{"compound": "InGaPAs", "space_group": "Pmm2", "method": "DFT (LDA)", "volume [Å3/atom]": 23.5}
{"compound": "1T-HfS2", "system": "applied [1-100]–[0001] shear of +3.38%", "method": "PBE+D3(BJ)", "static dielectric constant κ": 30.2, "experiment": "unstrained HfS2 (CdI2 type, P-3m1): static permittivity = 20.5 (in the basal plane, 298 K, from oscillator fit to reflectance, infrared reflectance)"}